Computed values

Formula & System & Theory & Remark & Result \\
\hline
clean Cu(111) & ordered monolayer of the phosphonic acid C6H7O3P (R-PO(OH)2 → RPO3* + H2, R = phenyl), packing density 4.55 molecules/nm², 2 per supercell & optB88-vdW on rev-vdW-DF2 geometries & not checked against measurements & per-molecule reaction energy ΔEr (from the uncoated surface and gaseous reactant, ΔEr < 0 favorable) -1.38 eV \\
clean Ru(0001) & ordered monolayer of the phosphonic acid C6H7O3P (R-PO(OH)2 → RPO3H* + ½ H2, R = phenyl), packing density 3.97 molecules/nm², 2 per supercell & BEEF-vdW on rev-vdW-DF2 geometries & not checked against measurements & per-molecule reaction energy ΔEr (from the uncoated surface and gaseous reactant, ΔEr < 0 favorable) -1.78 eV; φ (uncoated substrate) 5.24 eV \\
adsorbate-free α-Al2O3(0001) & ordered monolayer of the carboxylic acid C7H6O2 (R-COOH → RCOO* + H*, R = phenyl, H* on a surface anion), packing density 5.11 molecules/nm², 2 per supercell & optB88-vdW on rev-vdW-DF2 geometries & not checked against measurements & per-molecule reaction energy ΔEr (from the uncoated surface and gaseous reactant, ΔEr < 0 favorable) -2.73 eV \\
pristine Cu2O(111) & ordered monolayer of the alcohol C4H10O (R-OH → RO* + H*, R = butyl, H* on a surface anion), packing density 4.84 molecules/nm², 3 per supercell & BEEF-vdW on rev-vdW-DF2 geometries & not checked against measurements; a non-stoichiometric surface may be more stable; not every molecule is bonded to the surface; protons moved, so the layer isn't quite the equation's product; includes a rearrangement of the surface & per-molecule reaction energy ΔEr (from the uncoated surface and gaseous reactant, ΔEr < 0 favorable) -0.99 eV \\
bare rutile TiO2(110) & ordered monolayer of the thiol C12H26S (R-SH → RS* + H*, R = dodecyl, H* on a surface anion), packing density 2.61 molecules/nm², 1 per supercell & r²SCAN+rVV10 on rev-vdW-DF2 geometries & not checked against measurements; sensitive to the slab's thickness & per-molecule reaction energy ΔEr (from the uncoated surface and gaseous reactant, ΔEr < 0 favorable) -1.92 eV \\
bare TiN(100) & ordered monolayer of the thiol C18H38S (R-SH → RS* + ½ H2, R = octadecyl), 3.74 molecules per nm², 1 per cell & BEEF-vdW on rev-vdW-DF2 geometries & not checked against measurements & per-molecule reaction energy ΔEr (from the uncoated surface and gaseous reactant, ΔEr < 0 favorable) -2.10 eV; φ (uncoated substrate) 3.15 eV \\
clean Au(111) & ordered monolayer of the carboxylic acid C13H26O2 (R-COOH → RCOO* + ½ H2, R = dodecyl), packing density 4.58 molecules/nm², 1 per supercell & BEEF-vdW on rev-vdW-DF2 geometries & not checked against measurements; without the herringbone reconstruction & per-molecule reaction energy ΔEr (from the uncoated surface and gaseous reactant, ΔEr < 0 favorable) -0.24 eV; φ (uncoated substrate) 5.34 eV \\
bare W(110) & ordered monolayer of the phosphonic acid C10H6F17O3P (R-PO(OH)2 → RPO3* + H2, R = 1H,1H,2H,2H-perfluorodecyl), 3.54 molecules per nm², 1 per cell & BEEF-vdW on rev-vdW-DF2 geometries & not checked against measurements & per-molecule reaction energy ΔEr (from the uncoated surface and gaseous reactant, ΔEr < 0 favorable) -3.76 eV; φ (uncoated substrate) 5.06 eV \\
bare m-ZrO2(-111) surface & ordered monolayer of the carboxylic acid C5H10O2 (R-COOH → RCOO* + H*, R = butyl, H* on a surface anion), packing density 4.51 molecules/nm², 2 per supercell & r²SCAN+rVV10 on rev-vdW-DF2 geometries & not checked against measurements & per-molecule reaction energy ΔEr (from the uncoated surface and gaseous reactant, ΔEr < 0 favorable) -2.29 eV \\
clean Mo(110) & ordered monolayer of the carboxylic acid C19H38O2 (R-COOH → RCOO* + ½ H2, R = octadecyl), packing density 3.58 molecules/nm², 1 per supercell & BEEF-vdW on rev-vdW-DF2 geometries & not checked against measurements; a carboxylate has bent over, and binds through its carbon too & per-molecule reaction energy ΔEr (from the uncoated surface and gaseous reactant, ΔEr < 0 favorable) -2.98 eV \\
bare m-HfO2(-111) surface & ordered monolayer of the phosphonic acid C6H7O3P (R-PO(OH)2 → RPO3H* + H*, R = phenyl, H* on a surface anion), packing density 2.29 molecules/nm², 1 per supercell & rev-vdW-DF2 & not checked against measurements; protons moved, so the layer isn't quite the equation's product & per-molecule reaction energy ΔEr (from the uncoated surface and gaseous reactant, ΔEr < 0 favorable) -3.76 eV; ΔE_rxn per unit area (vs uncoated surface + gas, negative if exothermic) -8.6 eV/nm² \\
hydroxylated (0001) surface of α-quartz SiO2 (geminal silanols, 9.7 OH/nm²) & ordered monolayer of the aminosilane C15H35NSi (O-H* + R-SiMe2(NMe2) → O-SiMe2R* + HNMe2, R = undecyl), packing density 1.95 molecules/nm², 2 per supercell & optB88-vdW on rev-vdW-DF2 geometries & not checked against measurements & per-molecule reaction energy ΔEr (from the uncoated surface and gaseous reactant, ΔEr < 0 favorable) -1.69 eV \\
clean Co(0001) & ordered monolayer of the phosphonic acid C12H27O3P (R-PO(OH)2 → RPO3* + H2, R = dodecyl), packing density 3.81 molecules/nm², 1 per supercell & r²SCAN+rVV10 on rev-vdW-DF2 geometries & not checked against measurements & per-molecule reaction energy ΔEr (from the uncoated surface and gaseous reactant, ΔEr < 0 favorable) -1.88 eV; φ (uncoated substrate) 5.12 eV \\
bare m-WO3(001) surface & ordered monolayer of the carboxylic acid C13H10O2 (R-COOH → RCOO* + H*, R = biphenyl-4-yl, H* on a surface anion), packing density 1.84 molecules/nm², 1 per supercell & rev-vdW-DF2 & not checked against measurements; protons moved, so the layer isn't quite the equation's product & per-molecule reaction energy ΔEr (from the uncoated surface and gaseous reactant, ΔEr < 0 favorable) -1.65 eV; ΔE_rxn per unit area (vs uncoated surface + gas, negative if exothermic) -3.0 eV/nm² \\
clean Ta(110) & ordered monolayer of the carboxylic acid C5H10O2 (R-COOH → RCOO* + ½ H2, R = butyl), packing density 3.72 molecules/nm², 2 per supercell & optB88-vdW on rev-vdW-DF2 geometries & not checked against measurements; a carboxylate has bent over, and binds through its carbon too & per-molecule reaction energy ΔEr (from the uncoated surface and gaseous reactant, ΔEr < 0 favorable) -3.33 eV \\
bare rutile SnO2(110) & ordered monolayer of the thiol C4H10S (R-SH → RS* + H*, R = butyl, H* on a surface anion), 2.33 molecules per nm², 1 per cell & rev-vdW-DF2 & not checked against measurements; sensitive to the slab's thickness & per-molecule reaction energy ΔEr (from the uncoated surface and gaseous reactant, ΔEr < 0 favorable) -2.26 eV; ΔE_rxn per unit area (vs uncoated surface + gas, negative if exothermic) -5.3 eV/nm² \\